{"formula": "Al₂Ga₄O₉", "sg": "P-3c1, #165", "xc": "r2SCAN", "electron effective mass in the ab plane [m0]": 0.31, "effective mass of electrons along the crystallographic c axis [m0]": 0.33}
{"formula": "PaCa₂Li₃S₆", "sg": "C2/m, #12", "xc": "r2SCAN", "effective electron mass in the b direction [m0]": 24, "effective mass mn* for electrons 12° away from the a axis [m0]": 25, "electron m* at 12° relative to the a–b plane normal [m0]": 48}
{"formula": "C₁₆H₁₅N₃", "sg": "P-1, #2", "xc": "r2SCAN+rVV10", "effective mass of electrons (8° from the normal to the a–c plane) [m0]": 4.9, "effective mass mn* for electrons 13° away from the c axis [m0]": 14, "electron eff. mass (10° off the (100) normal) [m0]": 36}
{"formula": "EuBa₂Cl₇", "sg": "P2₁/c, #14", "xc": "r2SCAN+rVV10", "conduction-band effective mass along a [m0]": 7.9, "effective electron mass in the b direction [m0]": 11, "effective electron mass along c* [m0]": 49}
{"formula": "TaBa₅N₅", "sg": "Pbcm, #57", "xc": "r2SCAN", "effective electron mass in the b direction [m0]": 0.42, "effective mass of electrons along the crystallographic c axis [m0]": 0.53, "conduction-band effective mass along a [m0]": 0.64}
{"formula": "ScMgRbCl₆", "sg": "P-31c, #163", "xc": "r2SCAN+rVV10", "electron effective mass in the ab plane [m0]": 38}
{"formula": "PbMn₃P₃O₁₂", "sg": "Imma, #74", "xc": "r2SCAN+U", "conduction-band effective mass along a [m0]": 0.77, "effective mass of electrons along the crystallographic c axis [m0]": 1.0}
{"formula": "C6H8MnN2O4S", "sg": "Cmcm", "xc": "r2SCAN+rVV10", "effective electron mass in the b direction [m0]": 1.8, "conduction-band effective mass along a [m0]": 7.8}